Compound	Symmetry	Theory	Remark	Result
HgMn₂SnCl₈	P2/m	r2SCAN+U+rVV10	-	atomic volume 24.8 Å3/atom
Mn₄Se₅S	C2/m	r²SCAN	-	bulk modulus B_0 49 GPa
LaAu5	F-43m	r²SCAN	metallic, and in good metals electrons carry most of the heat	electron thermal conductivity k_e at 300 K (WF law) 10 W/mK; K/G 6.66; longitudinal sound velocity 3.09 km/s; transverse sound velocity 1.09 km/s; mean sound velocity v_m 1.24 km/s; Debye temperature 135 K; minimum lattice contribution to the thermal conductivity 0.39 W/mK
Nb₆NiCu	I4/mmm	r²SCAN	-	Bader volume averaged over Nb sites 16.6 Å^3; Bader volume averaged over Ni sites 16.0 Å^3; Bader volume averaged over Cu sites 15.3 Å^3
TaPt₉Al₂	P4/mmm	r²SCAN	-	atomic volume 15.1 Å3/atom
Pd₇AuSe₂	I4/mmm	r²SCAN	-	Fermi-level DOS projected onto Pd 4d orbitals (per eV per Pd atom) 0.67; Fermi-level DOS projected onto Au 5d orbitals (per eV per Au atom) 0.23; Fermi-level DOS projected onto Se 4p orbitals (per eV per Se atom) 0.83
Ba₂AuIn₄Ga₃	P4̄m2	r²SCAN	-	number of 5p electrons per barium atom in filled states 5.9; occupied Ba 5p band center relative to the Fermi level -13.86 eV; number of 5d electrons per gold atom in filled states 9.7; occupied Au 5d band center relative to the Fermi level -4.57 eV; number of 5s electrons per indium atom in filled states 1.2; occupied In 5s band center relative to the Fermi level -5.67 eV
CaAuSn₂	Cmcm	r²SCAN	-	d_NN(Au–Sn) 2.82 angstrom; d_NN(Ca–Au) 3.14 angstrom